1. AgCu3Au4Sn4 [C2/m], (0 1 0) surface plane, 19.6 Å slab: SG4 vacuum work function 4.47 eV
2. HfV2Ga4 [I4/mmm], (1 0 1) surface plane, 16.0 Å slab: HSEsol vacuum work function 4.71 eV